Calculated properties

According to r²SCAN, a Ce-on-Ti substitution ($\mathrm{Ce_{Ti}}$) in tetragonal perovskite BaTiO$_3$ (remark: the perfect host is probably unstable at 0 K) has a Bader charge of the Ce atom (defect charge 0) of 2.30 e.